First-principles data

Cs2PtHgBr6 (cesium platinum mercury bromide) in I4/mmm, (100) surface, 7.8 Å film
functional: DFT (r2SCAN)
electron affinity (EA): 4.04 eV